1. tetragonal Ta₃Al₅ (P4/mmm), neutral vacant aluminum site (next to 8 Al and 4 Ta), 32-atom simulation cell, Ta-rich chemical potentials: PET-OMat-S (machine-learned potential) defect formation enthalpy ΔHf 1.1 eV
2. monoclinic ordered Si₁.₅Ge₁.₅N₄ (C2): DFT-PBEsol energy relative to the composition-weighted average of Ge₃N₄ and Si₃N₄ in their I4̄3d forms 0.799 meV atom⁻¹
3. trigonal Ru₂Ir (P3̄m1), (0001) slab, 6.6 Å thick film: DFT-PBEsol WF 5.2 eV
4. CaGa2Si2 (I4/mmm): MACE-MPA-0 (machine-learned potential) volume 20 Å³ per atom
5. rhombohedral GeSb₂S₂Te₂ (R3m), sheet, 1-layer: DFT (LDA) (remark: doubtful) ionization potential (IP) 6.3 eV
6. rhombohedral ordered In₀.₅Al₀.₅As₀.₅Sb₀.₅ (R3m): PET-MAD-S 1.6 (machine-learned potential) volume 29 Å³ per atom
7. hexagonal MoIr (P6̄m2), (112̄0) slab, 5.5 Å thick film: DFT (LDA) surface energy 3.4 J/m2
8. monoclinic CoNi₆ (C2/m): DFT-PBEsol unit-cell edge length a 10.69 Å, lattice constant b 2.444 Å, c 5.998 Å, mass density 9.406 g/cc, average nearest-neighbour interatomic distance 2.439 Å, cell angle beta (conventional cell) 112.1 °
9. rhombohedral ordered Sn₁.₅Ge₁.₅N₄ (R3), neutral vacant nitrogen site (next to 3 Ge), 28 atoms/cell: DFT-PBE average outward breathing displacement of the defect's nearest neighbours 0.054 Å, largest atomic shift in the host crystal 0.222 Å
10. Sr2HfRuO6 (I4/m), (100) surface, 11.2 Å film: DFT-r2SCAN total magnetic moment per atom 0.2 μB per atom
11. monoclinic W₂MoSi₃Ge₃ (C2): DFT (LDA) average distance between Si and its 10 nearest neighbours 2.644 Å, average distance between Ge and its 10 nearest neighbours 2.647 Å
12. FeAl, (110) film, approximately 8 Å thick, with Rh on the outermost Al sites: DFT-PBE DOS near EF (about ±0.2 eV) 1.067 states/eV per atom, near-EF spin polarization -46.81 %, largest on-site spin moment 2.963 Bohr magnetons
13. orthorhombic ordered HgSe₀.₅Te₀.₅ (Pmc2₁), (010) slab, 7.7 Å thick film: DFT-HSE06 calculated E_gap 1.1 eV
14. orthorhombic ordered Hf₀.₅Ti₁.₅N (Amm2): DFT-r2SCAN unit-cell edge length a 3.088 Å, lattice constant b 7.009 Å, c 7.252 Å
15. cubic Li₃Sc (Pm3̄m): DFT-PBE volume 22 Å³ per atom
16. YSc2Al2N5 (C2/m): DFT-PBEsol enthalpy of formation -1.6 eV/atom
17. trigonal ordered Mg₀.₅Zn₀.₅S₀.₅Se₀.₅ (P3m1): DFT-PBE unit-cell edge length a 4.034 Å, c 19.91 Å
18. monoclinic GaAlGeO₅ (Pc), tin on the gallium site (6-fold site), 1 of 4 replaced: DFT-r2SCAN calculated widest band gap in the vicinity of the Fermi level 2.859 eV, calculated ε(lowest unoccupied) − ε(highest occupied) 0.000 eV
19. rhombohedral PbSnSe₂Te (R3m): DFT (LDA) DOS near EF (about ±0.2 eV) 0.414 states/eV per atom
20. Bi₄Sb₂Te₉, sheet: DFT-HSE06 electron affinity 4.2 eV
21. Bi3SbTe6 (Cm), sheet, 2 layers: PBE+D3 calculated direct gap Eg,dir 0.525 eV
22. hexagonal BP (P6₃/mmc), sheet, 1-layer: PET-OMat-S (machine-learned potential) (remark: doubtful: it includes the strain energy of another functional's geometry) enthalpy of formation 0.0 eV/atom
23. pyrochroite H₂MnO₂, sheet, 3 layers thick: LDA+U (remark: not the ground state) ionization potential (IP) 2.6 eV
24. L12-ordered Fe₃Pt, (111) slab, 6.4 Å thick film: DFT-PBEsol (remark: doubtful) near-EF spin polarization -63.30 %